Computed values

- Ge3C (space group P63mc, #186): rSCAN density of states within about 0.2 eV of the Fermi energy 0.153 states/eV per atom
- VCo2Si6 (space group P-3m1, #164): DFT-PBEsol density of states within about 0.2 eV of the Fermi energy 0.386 states/eV per atom
- Hf2Si3C5 (space group R3m, #160): rev-vdW-DF2 density of states within about 0.2 eV of the Fermi energy 0.275 states/eV per atom
- Mn3IrAl3Sn (space group P-6m2), -2.4% biaxial strain in the (0001) plane, other dimensions held: DFT-PBE (remark: doubtful) density of states within about 0.2 eV of the Fermi energy 0.636 states/eV per atom, spin polarization near EF 4.89 %
- ordered CuTe0.5Se0.5 (space group P-6m2, #187), (0001) biaxial strain, ε = -3%: RPBE+D3 density of states within about 0.2 eV of the Fermi energy 0.616 states/eV per atom, energy difference ΔE with respect to the unstrained lattice 5.109 meV/atom, mean in-plane stress (negative in compression) -1.225 GPa
- C15 NbCr2, (111) biaxial strain, ε = +2%: DFT-r2SCAN density of states within about 0.2 eV of the Fermi energy 0.919 states/eV per atom
- ordered Ta0.5Nb0.5N (space group P-6m2, #187): DFT-PBEsol density of states within about 0.2 eV of the Fermi energy 0.189 states/eV per atom, average electron speed at the Fermi level 4.602 10⁵ m/s
- Hf2Ti3B2C3 (space group Cm, #8), (010) biaxial strain, ε = +1%: DFT-r2SCAN density of states within about 0.2 eV of the Fermi energy 0.294 states/eV per atom